{"compound": "Al7InN8", "space_group": "Cm", "system": "As_i, ordered alloy", "method": "r²SCAN with HSE06 band edges", "remark": "a lower state may be missing; such peaks were too low in GaN", "photoluminescence peak energy for radiative recombination of a valence-band hole with the defect in charge state 0 [eV]": 1.66}
{"compound": "beta-Si3N4", "space_group": "P63/m", "system": "Mg on Si's site", "method": "r²SCAN with HSE06 band edges", "remark": "such peaks were too low in GaN", "luminescence band maximum for radiative capture of an electron by the defect with charge -1 [eV]": 3.37}
{"compound": "alpha-quartz germanium dioxide", "space_group": "P3_121", "system": "Y_Ge", "method": "r²SCAN with HSE06 band edges + a polaron self-interaction correction", "remark": "such peaks were too low in GaN; this method missed its lab check on levels", "luminescence band maximum for radiative capture of an electron by the defect with charge 0 [eV]": 1.70}
{"compound": "monoclinic As2Se3", "space_group": "P21/c", "system": "Si on Se's site, on the 4e site with 2 As neighbours at a mean 2.43 Å", "method": "r²SCAN+rVV10 with HSE06 band edges", "remark": "a charge may not be stable; such peaks were too low in GaN", "photoluminescence peak energy for radiative recombination of a valence-band hole with the defect in charge state -1 [eV]": 0.52}